DFT results

Within ωB97M-V/SMD//B3LYP-D4, hydrolytic cleavage of the silicon–nitrogen bond of the SiCN model compound SiF3-NHCH3 by H2O in an aqueous medium (3 further explicit waters, in pure water, associative path) (remark: this method missed its lab check) is found to have an electronic energy ΔE of the prereaction complex referenced to the free reactants of -19.2 kJ/mol, a relative electronic energy of TS1 (Si–O bond forming, separated reactants = 0) of -20.1 kJ/mol, an Eel(INT1, adduct) − Eel(separated reactants) of -43.2 kJ/mol, a relative electronic energy of the second intermediate (adduct, separated reactants set to zero) of -46.2 kJ/mol, a third transition-state electronic energy for 2 hydrogen transfers, referenced to infinitely separated reactants of -40.5 kJ/mol and a ΔE_elec of the adduct intermediate Int3 vs. separated reactants of -115.3 kJ/mol.
Within ωB97M-V/SMD//B3LYP-D4, the aqueous cleavage of the Si-O bond of Si(OH)2F-OSi(OH)3 (a cluster model of SiO2) by H3PO4 (6 further explicit waters, etchant at 1 mol/L, associative path) (remark: this method missed its lab check) is found to have an electronic energy ΔE of the prereaction complex referenced to the free reactants of -76.6 kJ/mol, a relative electronic energy of TS1 (Si–O bond forming, separated reactants = 0) of -58.9 kJ/mol, an Eel(INT1, adduct) − Eel(separated reactants) of -70.0 kJ/mol, an electronic energy of the second transition state (hydrogen transfer) with respect to the isolated reactants of -31.9 kJ/mol, a relative electronic energy of the second intermediate (adduct, separated reactants set to zero) of -35.1 kJ/mol and a third-step (Si–O bond scission) transition-state electronic energy relative to the reactants at infinite separation of -34.3 kJ/mol.
Within ωB97M-V/SMD//B3LYP-D4, aqueous-phase scission of the tantalum–oxygen bond in TaO(OH)2-OTaO(OH)2 (a molecular model for Ta2O5) by H3PO4 (1 further explicit water, etchant at 1 mol/L, a path on which the metal first binds the new group) (remark: this method missed its lab check; includes the metal's uptake of water; the metal may hold too few waters; forms with a further bridge, which can be much lower, were left out) is found to have an electronic energy ΔE of the prereaction complex referenced to the free reactants of -99.7 kJ/mol, a relative electronic energy of TS1 (Ta–O bond forming, separated reactants = 0) of -106.4 kJ/mol, an electronic energy of the first intermediate (bond intact, new non-water ligand on the metal) relative to the separated reactants of -151.1 kJ/mol, a TS2 electronic energy relative to separated reactants (Ta-O bond forming, H transfer) of -137.8 kJ/mol, an IM2 electronic energy vs. isolated reactants (non-water ligand added to metal, target bond unbroken) of -166.7 kJ/mol and a third-step (Ta–O bond scission) transition-state electronic energy relative to the reactants at infinite separation of -102.1 kJ/mol.
F⁻-mediated splitting of AlF2(H2O)-OAl(OH)2(H2O) (Al2O3 model cluster) at its Al–O bond under aqueous conditions (3 further explicit waters, etchant at 1 mol/L, a path on which the metal first binds the new group) was studied in ωB97M-V/SMD//B3LYP-D4 (remark: this method missed its lab check; includes the metal's uptake of water; the metal may hold too few waters; forms with a further bridge, which can be much lower, were left out), where its electronic energy ΔE of the prereaction complex referenced to the free reactants equals -119.2 kJ/mol and its relative electronic energy of the product complex (separated reactants set to zero) equals -133.0 kJ/mol.
Within ωB97M-V/SMD//B3LYP-D4, the aqueous cleavage of the Si-N bond of Si(OH)3-NH2 (a cluster model of silicon nitride) by OH⁻ (2 further explicit waters, etchant at 1 mol/L, associative path) (remark: this method missed its lab check) is found to have an electronic energy ΔE of the prereaction complex referenced to the free reactants of -77.5 kJ/mol, a relative electronic energy of TS1 (Si–O bond forming, separated reactants = 0) of -27.0 kJ/mol, an Eel(INT1, adduct) − Eel(separated reactants) of -69.7 kJ/mol, an electronic energy of the second transition state (hydrogen transfer) with respect to the isolated reactants of -46.3 kJ/mol, a relative electronic energy of the second intermediate (adduct, separated reactants set to zero) of -75.6 kJ/mol and a ΔE(TS3, H transfer) relative to isolated reactants of -69.1 kJ/mol.
the aqueous cleavage of the Si-Si bond of SiH2(SiH3)-SiH3 (a cluster model of silicon) by HF (2 further explicit waters, etchant at 1 mol/L, associative path) was studied in ωB97M-V/SMD//B3LYP-D4 (remark: this method missed its lab check), where its electronic energy ΔE of the prereaction complex referenced to the free reactants equals -15.8 kJ/mol, its TS1 electronic energy relative to infinitely separated reactants (Si-F bond forming, 2 H transfers) equals 60.5 kJ/mol, its ΔE_elec of the intermediate (adduct) vs. separated reactants equals 60.4 kJ/mol, its ZPE-uncorrected electronic energy of TS2 relative to separated reactants, Si-Si breaking plus H transfer equals 69.0 kJ/mol and its relative electronic energy of the product complex (separated reactants set to zero) equals -97.0 kJ/mol.
Within ωB97M-V/SMD//B3LYP-D4, the WO2(OH)-NHWO2OH + H3O⁺ acid hydrolysis reaction (aq, W–N cleavage, cluster model of oxidized W nitride surface) (3 further explicit waters, etchant at 1 mol/L, hydrolysis) (remark: this method missed its lab check; includes the metal's uptake of water; the metal may hold too few waters; forms with a further bridge, which can be much lower, were left out) is found to have an electronic energy ΔE of the prereaction complex referenced to the free reactants of -135.1 kJ/mol, a TS electronic energy relative to free reactants (W-N bond breaking) of -91.3 kJ/mol and a relative electronic energy of the product complex (separated reactants set to zero) of -182.2 kJ/mol.
the aqueous oxidation of the Ge-Si bond of GeH(OH)2-SiH3 (a cluster model of SiGe) by H2O2 with F⁻ (3 further explicit waters, etchant at 1 mol/L, its parts already together, multistep oxidation) was studied in ωB97M-V/SMD//B3LYP-D4 (remark: this method missed its lab check), where its electronic energy ΔE of the prereaction complex referenced to the free reactants equals -48.7 kJ/mol, its relative electronic energy of TS1 (Si–F bond forming, separated reactants = 0) equals 4.2 kJ/mol, its electronic energy of the first intermediate relative to the separated reactants (with the bond whole) equals -46.8 kJ/mol, its electronic energy of the second intermediate relative to the separated reactants (with the bond broken and nothing in its place) equals -41.3 kJ/mol, its electronic energy of the third intermediate relative to the separated reactants (with the bond broken and nothing in its place) equals -70.7 kJ/mol and its electronic energy of the fourth intermediate relative to the separated reactants (with the bond broken and nothing in its place) equals -21.4 kJ/mol.
Within ωB97M-V/SMD//B3LYP-D4, aqueous-phase scission of the gallium–arsenic bond in Ga(OH)2(H2O)-AsH2 (a molecular model for GaAs) by HF (2 further explicit waters, etchant at 1 mol/L, a path on which the metal first binds the new group) (remark: this method missed its lab check; includes the metal's uptake of water; the metal may hold too few waters) is found to have an electronic energy ΔE of the prereaction complex referenced to the free reactants of -64.9 kJ/mol, an electronic energy of the first transition state relative to the separated reactants (Ga-F forms, Ga-O breaks and 2 H transfers) of -28.9 kJ/mol, an electronic energy of the first intermediate (bond intact, new non-water ligand on the metal) relative to the separated reactants of -90.2 kJ/mol, an electronic energy of the transition state involving 3 hydrogen transfers (TS2) referenced to the infinitely separated reactants of -2.6 kJ/mol, an IM2 electronic energy vs. isolated reactants (non-water ligand added to metal, target bond unbroken) of -56.2 kJ/mol and a third-step (Ga–As bond scission) transition-state electronic energy relative to the reactants at infinite separation of -58.5 kJ/mol.
Within ωB97M-V/SMD//B3LYP-D4, HF2⁻ attack on the Si-O bond of the cluster Si(OH)3-OC(O)CH3 representing deposited SiO2, aqueous phase (3 further explicit waters, etchant at 1 mol/L, associative path) (remark: this method missed its lab check) is found to have an electronic energy ΔE of the prereaction complex referenced to the free reactants of -60.4 kJ/mol, a relative electronic energy of TS1 (Si–F formation and H transfer, separated reactants set to zero) of -44.6 kJ/mol, a ΔE_elec of the intermediate (adduct) vs. separated reactants of -79.5 kJ/mol, an E_elec(TS2, Si–O breaking and H transfer) − E_elec(separated reactants) of -69.0 kJ/mol and a relative electronic energy of the product complex (separated reactants set to zero) of -79.1 kJ/mol.
Within ωB97M-V/SMD//B3LYP-D4, the aqueous cleavage of the Si-C bond of Si(OH)2F-CH2SiH3 (a cluster model of SiC or SiCO) by water (helped by ethylenediamine) (3 further explicit waters, etchant at 1 mol/L, associative path) (remark: this method missed its lab check) is found to have an electronic energy ΔE of the prereaction complex referenced to the free reactants of -64.4 kJ/mol, a TS1 electronic energy relative to infinitely separated reactants (Si-O bond forming, 2 H transfers) of -21.7 kJ/mol, a ΔE_elec of the intermediate (adduct) vs. separated reactants of -51.6 kJ/mol, an electronic energy change from the separated reactants to the second transition state, in which the Si–C bond is cleaved and 2 H transfers take place of 54.8 kJ/mol and a relative electronic energy of the product complex (separated reactants set to zero) of -145.7 kJ/mol.
Sn-O bond cleavage of the Sn(CH3)2(OH)-OSn(OH)2CH3 cluster for a tin-oxo resist, by OH⁻ anion in aqueous solution (3 further explicit waters, etchant at 1 mol/L, hydrolysis) was studied in ωB97M-V/SMD//B3LYP-D4 (remark: this method missed its lab check; includes the metal's uptake of water; the metal may hold too few waters; forms with a further bridge, which can be much lower, were left out), where its electronic energy ΔE of the prereaction complex referenced to the free reactants equals -119.0 kJ/mol and its relative electronic energy of the product complex (separated reactants set to zero) equals -106.7 kJ/mol.
Within ωB97M-V/SMD//B3LYP-D4, the aqueous cleavage of the Si-Si bond of SiH3-SiH3 (a cluster model of silicon) by HF2⁻ (4 further explicit waters, etchant at 1 mol/L, associative path) (remark: this method missed its lab check) is found to have an electronic energy ΔE of the prereaction complex referenced to the free reactants of -14.4 kJ/mol, a relative electronic energy of TS1 (Si–F bond forming, separated reactants = 0) of 16.1 kJ/mol, an Eel(INT1, adduct) − Eel(separated reactants) of 13.7 kJ/mol, an electronic energy of the post-cleavage intermediate Int2 (new ligand on the central atom) relative to the separated-reactant asymptote of 48.9 kJ/mol, a third transition-state electronic energy for 2 hydrogen transfers, referenced to infinitely separated reactants of 58.6 kJ/mol and a relative electronic energy of the product complex (separated reactants set to zero) of -122.9 kJ/mol.
the neutral hydrolysis of the B–O bond of the borosilicate glass model cluster B(OH)2–OSi(OH)3 in water (6 further explicit waters, in pure water, associative path) was studied in ωB97M-V/SMD//B3LYP-D4 (remark: this method missed its lab check), where its electronic energy ΔE of the prereaction complex referenced to the free reactants equals -63.0 kJ/mol, its relative electronic energy of TS1 (B–O bond forming, separated reactants = 0) equals -33.0 kJ/mol, its Eel(INT1, adduct) − Eel(separated reactants) equals -42.9 kJ/mol, its electronic energy of the second transition state (hydrogen transfer) with respect to the isolated reactants equals -41.4 kJ/mol, its relative electronic energy of the second intermediate (adduct, separated reactants set to zero) equals -40.7 kJ/mol and its ΔE(TS3, H transfer) relative to isolated reactants equals -20.4 kJ/mol.
Within ωB97M-V/SMD//B3LYP-D4, the aqueous Si–Ge oxidation reaction between H2O2 and the Si(OH)3–Ge(GeH3)3 molecular cluster model of SiGe (3 further explicit waters, etchant at 1 mol/L, multistep oxidation) (remark: this method missed its lab check) is found to have an electronic energy ΔE of the prereaction complex referenced to the free reactants of -50.3 kJ/mol, a relative electronic energy of TS1 (Si–O formation and H transfer, separated reactants set to zero) of 3.1 kJ/mol, a ΔE_elec of the intermediate (adduct) vs. separated reactants of 0.6 kJ/mol, a second-TS electronic energy referenced to the separated reactants, Ge-O forms, Si-Ge breaks, O-O breaks and H transfer of 17.7 kJ/mol and a relative electronic energy of the product complex (separated reactants set to zero) of -510.0 kJ/mol.
Within ωB97M-V/SMD//B3LYP-D4, the aqueous oxidation of the Si-Si bond of Si(OH)3-SiH2PH2 (a cluster model of phosphorus-doped silicon) by H2O2 (3 further explicit waters, etchant at 1 mol/L, multistep oxidation) (remark: this method missed its lab check) is found to have an electronic energy ΔE of the prereaction complex referenced to the free reactants of -43.5 kJ/mol, a relative electronic energy of TS1 (Si–O formation and H transfer, separated reactants set to zero) of 11.4 kJ/mol, an Eel(INT1, adduct) − Eel(separated reactants) of 6.5 kJ/mol, an electronic energy of the second transition state (hydrogen transfer) with respect to the isolated reactants of 11.3 kJ/mol, a relative electronic energy of the second intermediate (adduct, separated reactants set to zero) of -7.6 kJ/mol and an electronic energy of the third transition state relative to the separated reactants (Si-O forms, Si-Si breaks, O-O breaks and 2 H transfers) of 45.0 kJ/mol.